1. Si2GeC in P-4m2: PET-OMat-S (machine-learned potential) (remark: doubtful: the cell and its end members may not have kept one structure) energy of mixing from SiC and SiGe in the F-43m structure 407.2 meV/atom